Task: estimate the HSEsol result for Ga on Si's site next to interstitial H in α-quartz SiO2 (P3221) (in its lowest form at each charge) (remark: not checked against measurements).
Answer: relaxation volume in charge state +1 with the Fermi level at the valence band maximum 7.2 Å³ and Ω_rel for q = +1 with E_F at the conduction-band minimum 23.9 Å³

Task: estimate the HSE06 hybrid DFT result for Mn_Ga–Ge_Ga in wurtzite gallium nitride (#186) (lowest formation energy configuration for each q) (remark: the pair may not be bound; not checked against measurements).
Answer: relaxation volume in charge state +2 with the Fermi level at the valence band maximum -0.3 Å³, Ω_rel for q = +2 with E_F at the conduction-band minimum 11.9 Å³, gradient of formation energy against tensile biaxial strain, (001) plane, charge +2, p-type limit (E_F at VBM) -81 meV/%, rate of change of the formation energy with uniaxial-stress tensile strain along [100], q = +2, Fermi energy at the valence band edge, lowest value over orientations -64 meV/% and max ∂E_form/∂ε for [100] uniaxial stress, tension positive, maximum taken over orientations, charge state q = +2, ε_F = VBM 6 meV/%

Task: estimate the HSE06 hybrid DFT result for N_O–N_O in m-hafnia (lowest formation energy configuration for each q) (remark: not checked against measurements).
Answer: relaxation volume in charge state +3 with the Fermi level at the valence band maximum 5.0 Å³ and Ω_rel for q = +3 with E_F at the conduction-band minimum 5.2 Å³

Q: What does HSE06 hybrid DFT give for La on Hf's site next to Ta on Hf's site in HfZrO4 (Pc) (an ordered alloy, in its lowest form at each charge) (remark: not checked against measurements)?
A: The V_rel (q = 0) is 10.7 Å³, the strain derivative of the formation energy in charge state 0 under tensile biaxial strain in the (001) plane is -201 meV/% and the formation energy change per unit tensile strain under [100] uniaxial stress, defect charge 0 is -62 meV/%.

Q: What does r2SCAN meta-GGA give for Cr_i in zinc-blende boron arsenide (in the lowest-energy configuration along its migration path) (remark: not checked against measurements)?
A: The relaxation volume in charge state +1 with the Fermi level at the valence band maximum is 14.9 Å³ and the Ω_rel for q = +1 with E_F at the conduction-band minimum is 13.8 Å³.

Task: estimate the HSEsol result for Al_Sn–Al_Sn in rutile tin dioxide (#136) (lowest formation energy configuration for each q) (remark: the pair may not be bound; not checked against measurements).
Answer: relaxation volume in charge state -2 with the Fermi level at the valence band maximum -13.7 Å³, Ω_rel for q = -2 with E_F at the conduction-band minimum -30.8 Å³, gradient of formation energy against tensile biaxial strain, (001) plane, charge -2, p-type limit (E_F at VBM) 149 meV/% and dE_f/dε (uniaxial stress ∥ [100], tensile ε > 0, q = -2, E_F = E_VBM) 30 meV/%

Q: What does r2SCAN meta-GGA give for one P atom captured by the Co monovacancy in cobalt aluminide (#221) (P coordinated by 8 Al and 6 Co) (remark: run without spin, though r2SCAN would give the crystal moments; rough, from a coarse k-mesh)?
A: The trace of the relaxation volume tensor is 5.6 Å³.

Q: What does HSE06 hybrid DFT give for F_i–Be_Si in 4H-silicon carbide (#186) (lowest formation energy configuration for each q) (remark: not checked against measurements)?
A: The relaxation volume in charge state -1 with the Fermi level at the valence band maximum is 8.1 Å³, the Ω_rel for q = -1 with E_F at the conduction-band minimum is 7.7 Å³, the gradient of formation energy against tensile biaxial strain, (001) plane, charge -1, p-type limit (E_F at VBM) is 13 meV/%, the rate of change of the formation energy with uniaxial-stress tensile strain along [100], q = -1, Fermi energy at the valence band edge, lowest value over orientations is -2 meV/% and the max ∂E_form/∂ε for [100] uniaxial stress, tension positive, maximum taken over orientations, charge state q = -1, ε_F = VBM is 20 meV/%.

Task: estimate the HSE06 hybrid DFT result for N_O–Al_Ge in rutile germania (#136) (lowest formation energy configuration for each q) (remark: depends on the cell's size; not checked against measurements).
Answer: relaxation volume in charge state +4 with the Fermi level at the valence band maximum 16.4 Å³, Ω_rel for q = +4 with E_F at the conduction-band minimum 50.2 Å³, gradient of formation energy against tensile biaxial strain, (001) plane, charge +4, p-type limit (E_F at VBM) -399 meV/%, rate of change of the formation energy with uniaxial-stress tensile strain along [100], q = +4, Fermi energy at the valence band edge, lowest value over orientations -171 meV/% and max ∂E_form/∂ε for [100] uniaxial stress, tension positive, maximum taken over orientations, charge state q = +4, ε_F = VBM -48 meV/%

Task: estimate the HSE06 hybrid DFT result for Li_i–Fe_Ga in monoclinic gallium(III) oxide (lowest formation energy configuration for each q) (remark: the pair may not be bound; not checked against measurements).
Answer: relaxation volume in charge state +2 with the Fermi level at the valence band maximum 5.1 Å³ and Ω_rel for q = +2 with E_F at the conduction-band minimum 20.0 Å³

Task: estimate the HSE06 hybrid DFT result for F_i–La_Zr in monoclinic zirconium dioxide (#14) (lowest formation energy configuration for each q) (remark: not checked against measurements).
Answer: relaxation volume in charge state -2 with the Fermi level at the valence band maximum 15.0 Å³, Ω_rel for q = -2 with E_F at the conduction-band minimum 16.1 Å³, gradient of formation energy against tensile biaxial strain, (001) plane, charge -2, p-type limit (E_F at VBM) -273 meV/% and dE_f/dε (uniaxial stress ∥ [100], tensile ε > 0, q = -2, E_F = E_VBM) -105 meV/%

Q: What does HSE06 hybrid DFT give for Ca on Al's site next to a vacancy of O in alpha-Al2O3 (R-3c) (in its lowest form at each charge) (remark: not checked against measurements)?
A: The V_rel (q = 0) is 8.9 Å³.

Q: What does DD-r²SCAN give for C on Si's site next to interstitial Co in diamond cubic Si (Fd-3m) (in its lowest form at each charge) (remark: the pair may not be bound)?
A: The relaxation volume in charge state +1 with the Fermi level at the valence band maximum is -19.8 Å³, the Ω_rel for q = +1 with E_F at the conduction-band minimum is -22.5 Å³, the lower bound over defect orientations of the formation energy change per unit tensile biaxial strain in the (001) plane, charge +1, Fermi level at VBM is 149 meV/%, the (dE_f/dε_∥)_max over orientations, (001) biaxial strain, tension positive, q = +1, E_F = E_VBM is 166 meV/%, the rate of change of the formation energy with uniaxial-stress tensile strain along [110], q = +1, Fermi energy at the valence band edge, lowest value over orientations is 70 meV/% and the max ∂E_form/∂ε for [110] uniaxial stress, tension positive, maximum taken over orientations, charge state q = +1, ε_F = VBM is 78 meV/%.

Task: estimate the r2SCAN meta-GGA result for Si_Hf–La_Hf in hafnium silicate (#141) (lowest formation energy configuration for each q) (remark: not checked against measurements).
Answer: relaxation volume in charge state -2 with the Fermi level at the valence band maximum 21.0 Å³ and Ω_rel for q = -2 with E_F at the conduction-band minimum 13.1 Å³

Task: estimate the r2SCAN meta-GGA result for Fe_Si in beta-silicon nitride (#176) (lowest formation energy configuration for each q) (remark: not checked against measurements).
Answer: relaxation volume in charge state -2 with the Fermi level at the valence band maximum 10.2 Å³ and Ω_rel for q = -2 with E_F at the conduction-band minimum 5.6 Å³

Q: What does HSE06 hybrid DFT give for S_Zn in sphalerite (zinc sulphide) (lowest formation energy configuration for each q) (remark: not checked against measurements)?
A: The V_rel (q = 0) is 10.5 Å³, the (dE_f/dε_∥)_min over orientations, (001) biaxial strain, tension positive, q = 0 is -68 meV/%, the largest (most positive or least negative) strain derivative of the formation energy among defect orientations, (001) biaxial tension, q = 0 is 14 meV/%, the strain derivative of the defect formation energy for uniaxial stress along [110] (tensile strain positive), charge state 0, minimum over defect orientations is -37 meV/% and the dE_f/dε for uniaxial stress ∥ [110] (ε > 0 in tension, q = 0, max. over orientations) is 51 meV/%.

Q: What does r2SCAN meta-GGA give for migration of the Mo vacancy in trimolybdenum silicide (#223) (self-diffusion)?
A: The defect-induced volume change upon relaxation, lowest-energy state is -5.9 Å³ and the transition-state relaxation volume is -2.1 Å³.

Q: What does r2SCAN meta-GGA give for interstitial C next to a vacancy of Ru in Ru (P63/mmc)?
A: The Ω_rel (supercell size: 216 sites) is 1.7 Å³, the nearest defect atom–Ru distance is 1.97 Å, the d(C–vac) is 1.60 Å and the Bader charge on the C point-defect atom is -0.77 e.

Task: estimate the r2SCAN meta-GGA result for an additional atom of chlorine in titanium disilicide (#70) (on the Si sublattice, displacing the host Si, axes ordered a < b < c).
Answer: Ω_rel (supercell size: 192 sites) 21.7 Å³, nearest defect atom–Ti distance 2.49 Å and Bader charge on the Cl point-defect atom -0.83 e

Task: estimate the r2SCAN meta-GGA result for one O atom captured by the Ta monovacancy in tantalum hemicarbide (#164) (O coordinated by 5 Ta and 1 C, host C displaced from the lattice sites) (remark: rough, from a coarse k-mesh).
Answer: trace of the relaxation volume tensor -1.0 Å³

Task: estimate the DFT (PBEsol) result for interstitial Cl in PtSi (Pnma) (having pushed one Pt off its site) (remark: the crystal distorts easily, so it may depend on the cell; may depend on the cell's size).
Answer: Ω_rel (supercell size: 192 sites) 29.6 Å³, nearest defect atom–Si distance 2.13 Å and Bader charge on the Cl point-defect atom -0.69 e

Q: What does r2SCAN meta-GGA give for I_i in iridium monosilicide (#62) (competing low-energy geometry, I_Si plus the kicked-out Si in an off-lattice position, I coordination: 6 Ir + 3 Si, d(I–nearest ideal Si site) = 0.13 Å) (remark: rough, from a coarse k-mesh)?
A: The trace of the relaxation volume tensor is 27.4 Å³.

Q: What does r2SCAN meta-GGA give for interstitial H (H_i) diffusion in niobium diboride (#191) (highest-energy transition state of (001) in-plane migration, H neighboring 2 B) (remark: the real crystal is probably full of vacancies, unlike this ideal one; rough, from a coarse k-mesh)?
A: The trace of the relaxation volume tensor is 3.2 Å³.

Task: estimate the HSE06 hybrid DFT result for Sb_In in zinc-blende indium phosphide (#216) (lowest formation energy configuration for each q).
Answer: relaxation volume in charge state +2 with the Fermi level at the valence band maximum 5.8 Å³, Ω_rel for q = +2 with E_F at the conduction-band minimum 34.2 Å³, gradient of formation energy against tensile biaxial strain, (001) plane, charge +2, p-type limit (E_F at VBM) -23 meV/% and dE_f/dε (uniaxial stress ∥ [110], tensile ε > 0, q = +2, E_F = E_VBM) -12 meV/%